Nb2W2S5Te3 (space group P3m1), V substituting for Nb (site 2 of 2), 1 in 6
functional: r2SCAN+D3(BJ)
lattice parameter along the a axis: 3.360 angstrom
lattice constant c: 26.05 angstrom
avg. dopant–NN distance (3 neighbors): 2.368 angstrom
volume change per atom: -0.434 %

SrCaSn2Te4 (space group P2/m), Bi substituting for Sn (site 1 of 2), 1 in 8
functional: r²SCAN
lattice parameter along the a axis: 7.968 angstrom
unit-cell edge length b: 4.611 angstrom
lattice constant c: 7.934 angstrom
avg. dopant–NN distance (6 neighbors): 3.274 angstrom
volume change per atom: 0.508 %

Sn₅Si₂Ge₇ (space group R3m, #160)
functional: r²SCAN
lattice parameter along the a axis: 4.212 angstrom
lattice constant c: 72.74 angstrom

ZnMgS₂ (space group Pmc2₁, #26)
functional: HSE06
lattice parameter along the a axis: 3.920 angstrom
unit-cell edge length b: 6.808 angstrom
lattice constant c: 6.374 angstrom
density: 3.002 g/cc
mean nearest-neighbour distance: 2.373 angstrom
minimum distance between any two atoms: 2.348 angstrom